compound & space group & case & theory & remark & result \\
\hline
P-for-Ni substitution at the Σ5 (210)[001] STGB of fluorite NiSi$_{2}$ & - & on a Ni site at a distance of 0.4 Å from the grain boundary plane, 1 solute atom per 1.30 nm² of boundary & r²SCAN & not checked against measurements; a lower, rearranged form isn't counted & E$_{seg}$ relative to a substitutional site in bulk NiSi$_{2}$ (negative if bound) -1.35 eV \\
a-InGaZnO$_{4}$ & - & 10 non-hydroxyl O atoms (those within 4 Å of the defect) at interstitial H (charge -1; as a hydroxyl; nearest metals Zn at 2.3 Å, Zn at 2.5 Å, Ga at 2.6 Å, Zn at 2.6 Å and Ga at 2.7 Å) & r²SCAN & not checked against measurements; a learned potential made the glass; metals trap two of the electrons, and in HSE06 such forms are almost never as stable as charge +1; without the cell's charged background, about 0.2 eV higher per unit of positive charge & average initial-state O 1s BE shift vs. the same atoms in the defect-free cell -0.17 eV \\
Ir(111), with a quarter layer of O in fcc hollows (2×2) & - & etch step *Ir + *OH + HF(g) → *Ir-F + H2O(g) (HF turning OH into H2O; once the site has reacted with 1 HF), surface unit cell of 1.02 nm² & r2SCAN+rVV10 & - & ΔZPE_ads (before reaction) 0.06 eV; zero-point energy correction to the reaction energy, from separated reactants to separated products -0.01 eV \\
(2×2)-O/Ru(0001) (0.25 ML, hcp hollow) & - & Cl atom (bonded to Ru of the surface; one of 3 alike) of reacted SnCl4 (split into Cl3Sn (on O and Ru) and Cl (on Ru)), adsorbate coverage of 0.99 per nm² & PBEsol ΔSCF on r2SCAN+rVV10 geometries & not checked against measurements; other products may be lower & Cl 2p3/2 XPS chemical shift referenced to Cl bonded to Sn in the free SnCl$_{4}$ molecule after addition of the adsorbate-free surface's work function -2.94 eV \\
scission of chemisorbed Mo(CO) into adsorbed Mo and adsorbed CO on tetragonal MoSi$_{2}$(112) terminated by Si & - & - & optB88-vdW//rev-vdW-DF2 & this method puts whole depositions too far uphill & reaction energy for separately adsorbed reactants and products 1.21 eV \\
Ti(N(CH$_{3}$)$_{2}$)2Cl$_{2}$ + AlH$_{2}$ → Ti(N(CH$_{3}$)$_{2}$)2Cl + AlH$_{2}$Cl (all species adsorbed on Al$_{3}$Ti(110), Al termination) & - & - & r2SCAN+rVV10//rev-vdW-DF2 & this method puts whole depositions too far uphill & reaction energy for separately adsorbed reactants and products -0.21 eV \\
Al$_{3}$Li & Pm-3m & chlorine displaced off-center from the lithium lattice site & RPBE + defect scattering theory & not checked against measurements & residual resistivity per atomic percent in the dilute limit 8.87 μΩ cm per at.% \\
stack of monoclinic ZrO2(010) between TiN(001) electrodes & - & at interface 2 & PBEsol & one small model of the interface; the same calculation in HSE06 failed its lab check on electron barriers & hole barrier height from the Fermi level to the oxide VBM 3.31 eV \\
the gas-phase dissociation MoCl4(NCMe)2 → MoCl3(NCMe)2 + Cl & - & NCMe: acetonitrile & ωB97M-V//ωB97X-D3(BJ) & not checked against measurements & energy required to break the bond at T = 0 K 2.78 eV \\
clean bixbyite In$_{2}$O$_{3}$(111) & - & reaction In* + 3 CF3COOH(g) → In vacancy holding 3 H + In(CF3COO)3(g) at a top In atom (originally bonded to 5 O), surface unit cell of 1.78 nm² & HSE06-D3(BJ)//r2SCAN+rVV10 & r2SCAN+rVV10 missed its lab check on which materials etch & total reaction energy per atom removed -0.60 eV \\
dissociative electron ionisation of isolated Si(SH)$_{3}$ (products: Si(SH)$_{2}$, SH⁺, 2 e⁻) & - & - & ωB97M-V//ωB97X-D3(BJ) & not checked against measurements & E$_{th}$ (thermochemical, 0 K) 12.20 eV \\
amorphous Al$_{2}$O$_{3}$ surface with an F coverage of 7.2 nm⁻² & - & reaction AlBr2* + F* + SiBr4(g) → AlBr3* + SiFBr3(g) at a top Al atom (originally bonded to 2 O and 2 F), surface unit cell of 1.11 nm² & HSE06-D3(BJ)//r2SCAN+rVV10 & not checked against measurements; a state may be metastable; one patch of a glass that a learned potential made; the surface is metastable, as it has a lower form & reaction energy of the ligand's uptake 0.89 eV \\
NH$_{2}$/NH-terminated β-Si$_{3}$N$_{4}$(0001) (6.0 NH$_{2}$/nm², 6.0 NH/nm²) & - & etch step (*N)2(*NH)Si(OH) + H2O(g) → (*N)2Si(OH)2···*NH2 (H2O adding across the Si-N back bond (to *NH)), 1.50 nm² supercell & transition-state theory on RPBE//r2SCAN+rVV10 & r2SCAN+rVV10 missed its lab check on barriers & base-10 logarithm of the reaction rate in s⁻¹ per unoccupied site, starting from the gaseous reactant at 1 Torr and 25 °C -34.7; base-10 logarithm of the reaction rate in s⁻¹ per unoccupied site, starting from the gaseous reactant at 1 Torr and 250 °C -19.0; base-10 logarithm of the reaction rate in s⁻¹ per unoccupied site, starting from the gaseous reactant at 1 Torr and 600 °C -10.5; decadic logarithm of the barrier-crossing rate constant in s⁻¹ from the adsorbed state at 25 °C -28.0; decadic logarithm of the barrier-crossing rate constant in s⁻¹ from the adsorbed state at 250 °C -11.0 \\
gas-phase dissociation Te(iPr)F → TeF + iPr & - & - & PBE0-D3(BJ)//ωB97X-D3(BJ) & not checked against measurements & energy required to break the bond at T = 0 K 2.11 eV \\
gas-phase reaction Cu(nacnac)(C2H4) → Cu(nacnac) + C2H4 & - & nacnac: N,N'-dimethyl-2,4-pentanediiminato & ωB97M-V//PBE0-D3(BJ) & this method missed its lab check & reaction enthalpy for bond cleavage at 298 K 126.5 kJ mol⁻¹; G(products) − G(reactants) at 298 K and 1 bar 77 kJ mol⁻¹; G(products) − G(reactants) at 500 K and 1 bar 42 kJ mol⁻¹; G(products) − G(reactants) at 700 K and 1 bar 9 kJ mol⁻¹ \\
Y,Ta-codoped polar orthorhombic Hf$_{0.5}$Zr$_{0.5}$O$_{2}$ (Pca2₁) with 3.12% Y and 3.12% Ta on the cation sites & - & zero stress, single Hf$_{15}$Zr$_{15}$YTaO$_{64}$ SQS, homogeneous polarization switching via the tetragonal phase & r2SCAN+rVV10 & - & volume per cation site at the transition state 33.65 Å³; calculated band gap (at the transition state) 4.4 eV \\